Calculated properties

compound & space group & theory & result \\
\hline
SnZr2Ca3N6 & C2/m & r²SCAN & Sn a-axis RMS displacement at 298 K 0.060 Å; √⟨u_b²⟩ of Sn at 298 K 0.060 Å; root-mean-square displacement of tin along the c axis at 298 K 0.064 Å; N a-axis RMS displacement at 298 K 0.068 Å; √⟨u_b²⟩ of N at 298 K 0.068 Å; root-mean-square displacement of nitrogen along the c axis at 298 K 0.067 Å \\
BiGeTe3 & P-31m & r²SCAN+rVV10 & root-mean-square displacement of bismuth along the c axis at 298 K 0.167 Å; rms displacement of Bi perpendicular to c at 298 K 0.126 Å; root-mean-square displacement of germanium along the c axis at 298 K 0.138 Å; rms displacement of Ge perpendicular to c at 298 K 0.120 Å; root-mean-square displacement of tellurium along the c axis at 298 K 0.140 Å; rms displacement of Te perpendicular to c at 298 K 0.131 Å \\